| Crystal | System | Functional | Remark | ¹⁷O quadrupole coupling C_Q (eQV_zz/h) [MHz] | η (EFG) |
|---|---|---|---|---|---|
| amorphous InGaZnO₄ cooled from the melt at 3 K/ps | O atom (bonded to 2 In and 1 Ga at 1.84 to 2.11 Å), defect-free, quenched sample 3 | r2SCAN | such values missed their lab check; a learned potential made the glass | 5.98 | 0.04 |